Computed values

Calculations on the Σ53 (6-41)[11-2] symmetric tilt grain boundary in fcc Ir with r2SCAN + Landauer transport (remark: this method missed its lab check; may not be converged) yield an AR of 0.546 fΩ m², a R̄ of 52.6 % and an area-normalized Landauer conductance of 0.9629 ×10¹⁵ S/m².
Calculations on an Te atom at an interstitial site inside a suspended 2H-WTe2 monolayer with r2SCAN+rVV10 (remark: the same atoms are lower as another defect; not checked against measurements) yield a binding energy of the free neutral atom to the sheet (positive if bound) of -1.05 eV.
Calculations on the breaking of the Si-O bond in a cluster model of SiO2, Si(OSiH3)2F-OSiH3, on reaction with HCl in the aqueous phase (3 further explicit waters, etchant at 1 mol/L, its parts already together, a second alternative to the lowest path found, associative path) with PBE0-D3(BJ)/SMD//B3LYP-D4 (remark: this method missed its lab check) yield a Gibbs free energy barrier at 25 °C (largest rise from the reactants or any preceding minimum) of 100.8 kJ mol⁻¹.
With HSE06 on r2SCAN geometries, we obtain for InGaZnO4 (R3m) with Zr on 25% of the Ga sites (3.1×10²¹ cm⁻³) (crystal with Ga and Zn in separate layers, periodic array of neutral dopants, at the undoped r2SCAN lattice, no spin-orbit coupling) (remark: not checked against measurements) a M_rms·V_cell for dopant scattering of electrons (q = 1.12 Å⁻¹, states 2.69 eV from Ec) of 70 eV Å³.
Calculations on the gas-phase reaction Ta(O)Me3 → Ta(O)Me2 + Me with r2SCAN-D4//PBE0-D3(BJ) yield a BDE at 298 K of 321.9 kJ mol⁻¹.
With CCSD(T)//ωB97X-D3(BJ), we obtain for the gas-phase dissociative ionization e⁻ + Rh(OH)3 → Rh(OH)2⁺ + OH + 2 e⁻ (remark: not checked against measurements; some of this molecule's thresholds have a large triples correction; a ground state's spin is unsure) a thermodynamic threshold energy at 0 K of 11.90 eV.
Calculations on substitutional Re solute on the Co site at the core of a basal-slip ⟨a⟩ edge dislocation in cobalt (Co) in P63/mmc (Burgers vector b = 1/3⟨11-20⟩, dislocation line ∥ ⟨1-100⟩, glide plane (0001), defect spacing along the line 8.7 Å) with RPBE (remark: the same calculation in r2SCAN missed its lab check in other metals) yield a defect–dislocation interaction energy, with attraction counted as positive of 0.07 eV.
Calculations on the electron-induced dipolar dissociation of gaseous CoOCl2 into O⁻ and CoCl2⁺ with PBE0-D3(BJ)//ωB97X-D3(BJ) (remark: not checked against measurements) yield a thermodynamic threshold energy at 0 K of 10.69 eV.
With optB88-vdW//rev-vdW-DF2, we obtain for SiBr3I* → SiBr3* + I* on the Si-terminated Mo3Si(110) surface (remark: not checked against measurements) an energy change of the surface reaction, each species adsorbed on its own of -1.60 eV.
With r2SCAN, we obtain for a Zn atom (bonded to 4 O; 3.98 Å from the defect) at an O vacancy holding one H (charge +1; as H on metal; the missing O was bonded to 4 In; nearest metals In at 2.0 Å, In at 2.3 Å, In at 2.5 Å, In at 2.7 Å and In at 3.6 Å) in a-InGaZnO (In:Ga:Zn = 2:1:1) (remark: such values missed their lab check; a learned potential made the glass) a ⁶⁷Zn quadrupolar coupling constant C_Q of 18.4 MHz and an asymmetry ηQ of the quadrupole coupling tensor of 0.65.
With r2SCAN+rVV10, we obtain for Ga-substituted Al0.67Sc0.33N in the layered hexagonal phase, kept flat, with Ga at 8.33% cation-site occupancy (fully relaxed, single Al28Sc16Ga4N48 SQS) a mean net Bader charge of Al of 2.51 e, a mean net Bader charge of Sc of 1.88 e, a mean net Bader charge of Ga of 1.67 e and a mean net Bader charge of N of -2.23 e.
With scalar-relativistic MP2, we obtain for an isolated neutral V–Pt atom pair (vs. Ecm, classical scattering on the repulsive part of V(r), lowest state found) (remark: not checked against measurements; less sure, as one determinant describes the pair poorly; far from CCSD(T), as second order isn't enough) a MTCS at 100 eV of 4.06 Å², a MTCS at 300 eV of 2.69 Å², a MTCS at 1000 eV of 1.55 Å² and a MTCS at 3000 eV of 0.847 Å².